Simulation summary

LDA predicts that a neutral Hg vacancy defect (v_Hg) in MnHgSe2 in #194 (32-atom supercell, elemental reference states) (remark: doubtful: it includes the strain energy of another functional's geometry) has an E_f of 0.2 eV.
LDA+U+SOC gives PuCl3 (plutonium(III) chloride) in #176 a magnetic moment per atom of 1.1 μ_B/atom.